DFT results

## LiBC5 in Amm2, (010) surface, 7.6 Å film
RPBE results
ionization energy: 5.2 eV

## calcium fluoride in Pnma, (010) face, slab thickness = 7.3 Å
PBE+D3(BJ) results
ionization energy: 8.0 eV
lab value: CaF2 (Fm-3m): ionisation energy 11.96 eV (printed as work function, counted from valence band top)

## wurtzite MgTe in P63mc, (11-20) surface, 20.5 Å film
DFT-PBEsol results
ionization energy: 5.9 eV

## In₃Ga₃S₂Se₄ in Cm, 2D sheet, 1L
PBE+D3(BJ) results
remark: doubtful
ionization energy: 6.0 eV

## beta-H₂CdO₂, 2D sheet, 4 monolayers
DFT-r2SCAN results
ionization energy: 4.5 eV

## Si₂GeSn in P3m1, (112̄0) face, 4.1 Å thick hydrogen-passivated film
DFT-r2SCAN results
ionization energy: 5.6 eV

## CaPbTe₂, (112̄0) surface slab, thickness ≈ 9 Å, indexed as {110} in the underlying cubic cell
DFT-PBE results
ionization energy: 4.7 eV

## zirconium titanate in P2₁, (100) face, slab thickness = 9.9 Å
DFT-HSE06 results
ionization energy: 8.3 eV